Computed values

| compound | space group | system | method | remark | result |
|---|---|---|---|---|---|
| Rh2Sn4Zn | R-3m | - | r2SCAN+SOC | - | density of states within about 0.4 eV of the Fermi level 0.409 states/eV per atom |
| Au4Ti | C2/m | Li_{Ti}, on 1 of 6 sublattice sites | HSE03 | - | density of states within about 0.4 eV of the Fermi level 0.273 states/eV per atom |
| SrScSb | P4/nmm | Ti substituting for Sc, 1 in 8 | HSE06 | - | density of states within about 0.4 eV of the Fermi level 0.491 states/eV per atom; spin polarisation near the Fermi level 19.80 %; net spin moment of the cell 0.938 μB; largest spin moment on one atom 1.922 μB |
| LaRh4Sb3Sr2 | C222 | Ni_{Rh} (site 1 of 3), on 1 of 12 sublattice sites | HISS | - | density of states within about 0.4 eV of the Fermi level 0.400 states/eV per atom |
| AlAu4MgSc2 | R-3m | In_{Mg}, on 1 of 4 sublattice sites | HSE06 | - | density of states within about 0.4 eV of the Fermi level 0.371 states/eV per atom |
| MoTa7 | Pmmm | Nb_{Ta} (site 4 of 5), on 1 of 28 sublattice sites | r2SCAN+SOC | - | density of states within about 0.4 eV of the Fermi level 1.131 states/eV per atom |
| Ga4Mn2RhRu5 | Cm | - | r2SCAN | not the ground state | density of states within about 0.4 eV of the Fermi level 0.570 states/eV per atom; spin polarisation near the Fermi level 33.29 %; largest spin moment on one atom 3.435 μB; energy of mixing from MnRh3Ga2 and MnRu3Ga2 in the Cmmm structure 1.073 meV/atom |
| AgAu5In6Sn3 | P1 | Ga_{In} (site 1 of 6), on 1 of 12 sublattice sites | LDA | - | density of states within about 0.4 eV of the Fermi level 0.339 states/eV per atom |